Calculated properties

[DFT-r2SCAN] Pd3Ag2Ga (space group Cmmm, orthorhombic): states at the Fermi level = 0.26 per eV per atom
[r2SCAN shifted to the HSE06 gap] Ba10N5ClF4 (space group R-3m): refractive index at long wavelengths = 2.17, electronic permittivity = 4.73, refractive index at 589 nm = 2.41, birefringence at long wavelengths = 0.009, birefringence at 589 nm = 0.064, onset of direct absorption at 1 per μm = 2.13 eV
[r2SCAN+U] PbFeO(BO3) (space group Pnma): electron mass (along a) = 10 m_e, electron mass (along c) = 11 m_e
[DFT-r2SCAN] Sr2Ag4In5 (space group Immm, orthorhombic): states at the Fermi level = 0.37 per eV per atom
[r2SCAN shifted to the HSE06 gap] CsPO2S (space group P21/c): refractive index at long wavelengths = 1.69, electronic permittivity = 2.84, refractive index at 589 nm = 1.71, birefringence at long wavelengths = 0.031, birefringence at 589 nm = 0.033, Abbe number = 39
[DFT-r2SCAN] La2MgZn3Ge4 (space group P-4m2, tetragonal): unscreened plasma energy of free electrons = 3.96 eV, least unscreened plasma energy over polarisations = 2.01 eV, lowest plasmon = 14.01 eV, sunlight absorbed by an opaque piece = 42 %, daylight through a 10 nm film = 18 %, width of hyperbolic range = 0.00 eV
[DFT-HSE06] GeSbCl (space group P2/m, monoclinic): theoretical band gap = 1.25 eV
[r2SCAN+U] Co2V3W(PO4)6 (space group P1, triclinic): energy above hull = 28 meV/atom, density = 3.87 g/cm³
[DFT-r2SCAN] Sc2ZrRh3 (space group Cmmm, orthorhombic): interband ε2 (0.5 eV) = 60, interband ε2 (0.75 eV) = 29, interband ε2 (1 eV) = 22, interband ε2 (1.25 eV) = 18, interband ε2 (1.5 eV) = 15, interband ε2 (2 eV) = 11
[r2SCAN+rVV10] FrVTe2 (space group C2/c): energy above hull = 47 meV/atom, density = 5.41 g/cm³, formation energy with spin-orbit coupling = -0.790 eV/atom
[DFT-r2SCAN] Ba2Cu2PtO6 (space group R-3m, rhombohedral): hole mass (in the ab plane) = 4.0 m_e
[DFT-r2SCAN] ScCuAg2 (space group I-4m2, tetragonal): formation energy = -0.14 eV/atom